DFT results

With rev-vdW-DF2, we obtain for acetylacetone (enol) adsorbed on bare W(110) (coverage 0.88 per nm², intact) (remark: the same calculation in r2SCAN+rVV10 missed its lab check) an E$_{ads}$ (negative for stable adsorption) of -2.65 eV.
With transition-state theory on rev-vdW-DF2//r²SCAN+rVV10, we obtain for the reaction O-[C3H9Si]* + Ru(EtCp)2 → O-Ru(EtCp)* + [C3H9Si]EtCp (Ru(EtCp)2 = bis(ethylcyclopentadienyl)ruthenium) at a full inhibitor layer of (dimethylamino)trimethylsilane (bound by SiMe3(NMe2) + H* → SiC3H9* + C2H7N; 3.9 per nm²), less one molecule per cell, on amorphous Ta2O5 with 4.7 OH per nm² (1.27 nm² cell, gas at 10 Pa) (remark: not checked against measurements; a higher saddle may lie on the way; crowded by its periodic images; from a constrained structure, not a true saddle; one patch of a glass that a learned potential made; the slab has a lower form; with estimated vibrations) a log10 of the rate constant from the adsorbed state in s⁻¹ at 250 °C of -17.3.
With r2SCAN, we obtain for the Cu/TaN/Cu sandwich with fcc (111) metal and a 7-plane, Ta-terminated B1 TaN(111) interlayer (layers named in order from the bottom, domain matching 13:9:13 in surface cells, strain within 1.5%, close-packed rows offset in azimuth by 14° then 14° relative to the preceding layer, two leads crystallographically aligned) (remark: an idealized interface) a Q$_{Bader}$/A of the lower Cu of -5.0 e/nm², a net charge per unit area of the TaN from Bader analysis of 9.5 e/nm² and a top Cu net Bader charge per unit interface area of -4.5 e/nm².
Calculations on Ba-alloyed SrTiO$_3$ perovskite with 3 Ba on the Sr sublattice per 4 formula units (lowest arrangement found, (001) film clamped to the lattice of SrRuO3, space group P4mm, pseudocubic axes a ≤ b, single domain at 0 K and fixed strain) with r²SCAN+rVV10 with its own Born charges and ε∞ (remark: this method missed its lab check; for one orientation of the dopants; the cell is polar, so this may be a frozen ferroelectric's response; omits the quantum motion that keeps real SrTiO3 non-polar) yield a static dielectric tensor component ε$_{aa}$ of 214, an ε$_b$(0) of 214 and a zero-frequency relative permittivity for E ∥ c of 25.5.
With r²SCAN+rVV10, we obtain for ZrO$_2$, polar orthorhombic phase (Pca21) (in-plane cell vectors of the polar phase's (111) plane scaled by -1% biaxial strain, own orientation of lowest energy) (remark: not checked against measurements) a shortest axis of the pseudocubic unit cell of 5.049 Å, a pseudocubic lattice parameter b$_{pc}$, with a$_{pc}$ ≤ b$_{pc}$ ≤ c$_{pc}$ of 5.060 Å and a longest edge of the pseudocubic cell of 5.247 Å.
With r²SCAN-D4//ωB97X-D3(BJ), we obtain for gaseous BH3(PH3) (name: trihydrido(phosphine)boron) (remark: not checked against measurements; the ion is at best metastable; a dipole-bound anion wouldn't show in this basis) an AEA to a weakly bound anionic complex of fragments of -0.07 eV.
Calculations on a Ga atom (bonded to 5 O; 2.97 Å from the defect) at interstitial H (charge -1; as H on metal; nearest metals In at 1.8 Å, Ga at 3.0 Å, Ga at 3.0 Å, In at 3.0 Å and Zn at 3.1 Å) in amorphous InGaZnO4 of low density (4.75 g/cm³) with LAK on r²SCAN geometries (remark: such values missed their lab check; a learned potential made the glass; usually not the lowest form at this charge) yield a ⁷¹Ga NMR quadrupolar coupling parameter C_Q of -18.8 MHz.
With ωB97M-V//ωB97X-D3(BJ), we obtain for gaseous Ni(NMe2) (name: (dimethylamido)nickel) (remark: a ground state's spin is unsure) an E(anion//anion) − E(anion//neutral) of -0.08 eV.
With PBE0-D3(BJ), we obtain for the gas-phase reaction Si(NHEt)(NMe2)3 → SiH(NMe2)3 + HN=CHMe (remark: not checked against measurements) an enthalpy of reaction at 298 K of 165.5 kJ/mol and an entropy change of the reaction at 298 K and 1 bar of 182 J/(mol K).
With scalar-relativistic CCSD(T), we obtain for the chlorine–tantalum neutral-atom pair in isolation (lowest electronic state found, relative to the separated-atom limit) (remark: not checked against measurements; lacks spin-orbit coupling, which matters here; less sure, as one determinant describes the pair poorly) a two-body interaction energy at 1.8 Å separation of -1.013 eV and a two-body interaction energy at 2 Å separation of -3.612 eV.
With r²SCAN on r²SCAN+rVV10 geometries, we obtain for a C atom (in a molecule with no bond to the surface; bonded to 2 H, N and C; one of 4 alike) of intact adsorbed Hf(NEtMe)4 on am-SiO$_2$ with a surface concentration of 4.1 Si-CH$_3$ moieties per nm² (at a coverage of 0.69/nm²) (remark: one small patch, and a learned potential made the glass) a ground-state Bader charge of C of 0.39 e, a Bader charge on C in the core-hole state, including the charge of the hole of -0.74 e, an adsorbate Bader electron gain in the core-hole state (overstates charge transfer) of 0.04 and an initial-state C 1s CLS range over like atoms (max − min) of 0.13 eV.
Calculations on the breaking of the Si-N bond by F⁻(aq) in silicon nitride modeled as the cluster Si(OH)$_3$-NH$_2$ (3 additional explicit water molecules, 1 M etchant, associative mechanism) with ωB97M-V/SMD//B3LYP-D4 (remark: this method missed its lab check; the change with temperature is unreliable; ωB97M-V's Si-N barriers are far below those from measured etch rates) yield an activation free energy at 80 °C (largest rise from the reactants or any earlier minimum) of 58.7 kJ/mol and a log10 of the pseudo-first-order Eyring rate constant per bond in s⁻¹ at 80 °C and 1 mol/L etchant of 4.2.